Simulation summary

Formula & Functional & Remark & Reaction energy (each species adsorbed separately) [eV] \\
\hline
Mo(CH$_{2}$CHCH$_{2}$)* + O* -> Mo* + CH$_{2}$CH(CH$_{2}$)O* on molybdenum(110) & rev-vdW-DF2 & this method puts whole depositions too far uphill & 1.80 \\
elementary step CH$_{3}$C(O)NCH$_{2}$* + * → CH$_{3}$C(O)NCH* + H* on Ru(10$\bar{1}$5) & RPBE//rev-vdW-DF2 & not checked against measurements & 0.19 \\